Simulation summary

compound; space group; method; result
Ca6Ag5Zn; Cmmm; DFT-r2SCAN; "NN Ca–Ag separation 3.17 Å; NN Ca–Zn separation 3.17 Å"
C7H7NO6Sr; P-1; r²SCAN+rVV10; "NN O–H separation 0.97 Å; NN C–H separation 1.08 Å; NN C–O separation 1.26 Å; NN C–N separation 1.34 Å; shortest C–C distance 1.39 Å; NN Sr–O separation 2.51 Å"
CuV2F12; P-1; r²SCAN+U+rVV10; "NN V–F separation 1.71 Å; NN Cu–F separation 1.90 Å"
KInSiSe2S; C2/m; r²SCAN+rVV10; "NN Si–S separation 2.18 Å; NN Si–Se separation 2.23 Å; NN In–Se separation 2.91 Å; NN K–Se separation 3.35 Å"
Mg2Pd3Sb; P-3m1; DFT-r2SCAN; "NN Mg–Pd separation 2.73 Å; NN Pd–Sb separation 2.77 Å"
Sc4BC4; P4/mmm; DFT-r2SCAN; "shortest C–C distance 1.42 Å; NN B–C separation 1.45 Å; NN Sc–C separation 2.07 Å"
MnRhO4; I4_1md; r²SCAN+U; "NN Mn–O separation 1.89 Å; NN Rh–O separation 1.93 Å"
MgPd8P2; C2/m; DFT-r2SCAN; "NN Pd–P separation 2.32 Å; NN Mg–Pd separation 2.66 Å"
Sr3Pa2ZrN6; C2/m; DFT-r2SCAN; "NN Zr–N separation 2.34 Å; NN Pa–N separation 2.35 Å; NN Sr–N separation 2.69 Å"
Sr4NiRh2C5; C2/m; DFT-r2SCAN; "shortest C–C distance 1.28 Å; NN Rh–C separation 1.93 Å; NN Ni–C separation 1.94 Å; NN Sr–C separation 2.73 Å"
Y4Cu2AuSb8; I-42m; DFT-r2SCAN; "NN Cu–Sb separation 2.65 Å; NN Au–Sb separation 2.76 Å; shortest Sb–Sb distance 3.05 Å; NN Y–Sb separation 3.15 Å"
Cd(NO3)(OH)·H2O; Pbca; r²SCAN+rVV10; "NN H–O separation 0.97 Å; NN N–O separation 1.23 Å; NN Cd–O separation 2.16 Å"
Hf3Rh4Ge2Si2; Immm; DFT-r2SCAN; "NN Rh–Si separation 2.42 Å; NN Rh–Ge separation 2.43 Å; NN Hf–Si separation 2.82 Å; NN Hf–Ge separation 2.83 Å"
KCu4MgV3O13; P2_1/m; r²SCAN+U; "NN V–O separation 1.66 Å; NN Cu–O separation 1.92 Å; NN Mg–O separation 2.01 Å; NN K–O separation 2.79 Å"
β-triuranium octoxide; -; r²SCAN+U; NN U–O separation 1.90 Å
Pd6BiSb; Pmma; DFT-r2SCAN; "NN Pd–Sb separation 2.79 Å; shortest Pd–Pd distance 2.82 Å; NN Pd–Bi separation 2.87 Å"
Ca3BiP; P2_1/m; r²SCAN+rVV10; "NN Ca–P separation 2.75 Å; NN Ca–Bi separation 3.15 Å"
SrSnF6; R-3; DFT-r2SCAN; "NN Sn–F separation 1.97 Å; NN Sr–F separation 2.41 Å"
Sr3CoNbO7; Aea2; r²SCAN+U; "NN Co–O separation 1.86 Å; NN Nb–O separation 1.89 Å; NN Sr–O separation 2.34 Å"
Rb3CePu2Se6; C2/m; r²SCAN+rVV10; "NN Pu–Se separation 2.95 Å; NN Ce–Se separation 2.99 Å; NN Rb–Se separation 3.41 Å"
Ti6Si2P; P-62m; DFT-r2SCAN; "NN Ti–P separation 2.44 Å; NN Ti–Si separation 2.57 Å"
La2Ni3IrGa4; P-4m2; DFT-r2SCAN; "NN Ni–Ga separation 2.44 Å; NN Ir–Ga separation 2.47 Å; NN La–Ga separation 3.20 Å"
Cs3Bi2UTe6; C2/m; r²SCAN+rVV10; "NN Bi–Te separation 3.17 Å; NN U–Te separation 3.19 Å; NN Cs–Te separation 3.78 Å"
Li2ZnGa; F-43m; DFT-r2SCAN; "NN Li–Ga separation 2.64 Å; shortest Li–Li distance 2.64 Å; NN Li–Zn separation 2.64 Å"
Hf2Ir3Zn2; C2/m; DFT-r2SCAN; "NN Ir–Zn separation 2.57 Å; NN Hf–Ir separation 2.69 Å"
Rb4CeAc3O8; R-3m; r²SCAN+U; "NN Ce–O separation 2.47 Å; NN Ac–O separation 2.53 Å; NN Rb–O separation 3.01 Å"
C19H13BrOS; P-1; r²SCAN+rVV10; "NN C–H separation 1.08 Å; NN C–O separation 1.36 Å; shortest C–C distance 1.37 Å; NN C–S separation 1.75 Å; NN C–Br separation 1.90 Å"
RaZrN2; P4/nmm; DFT-r2SCAN; "NN Zr–N separation 1.99 Å; NN Ra–N separation 2.93 Å"
Ba7Ge3N2; Cmmm; DFT-r2SCAN; "NN Ba–N separation 2.51 Å; shortest Ge–Ge distance 3.11 Å; NN Ba–Ge separation 3.45 Å"
Sc4CuC2Sb; P-6m2; DFT-r2SCAN; "NN Sc–C separation 2.27 Å; NN Sc–Cu separation 2.79 Å; NN Sc–Sb separation 3.11 Å"
Mg3Ag12Ga; P4/mmm; DFT-r2SCAN; "shortest Ag–Ag distance 2.87 Å; NN Ag–Ga separation 2.87 Å; NN Mg–Ag separation 2.91 Å"
CH6N2OS; P2_1/c; r²SCAN+rVV10; "NN H–O separation 0.98 Å; NN H–N separation 1.01 Å; NN C–N separation 1.33 Å; NN C–S separation 1.72 Å"